* trigonal zinc sulfide (P3m1): DFT-HSE06 clamped-ion dielectric permittivity ε(∞) 5.12, refractive index 2.26, optical anisotropy Δn 0.012, optical reflectivity at photon energies below E_g 0.150, electronic contribution to the polarizability 5.41 Å³ per formula unit; vs lab value: ZnS (phase not stated): electronic permittivity 5.13, refractive index 2.356 (298 K); ZnS (wurtzite, P63mc): size of the birefringence 0.004 (single crystal, at 1400 nm)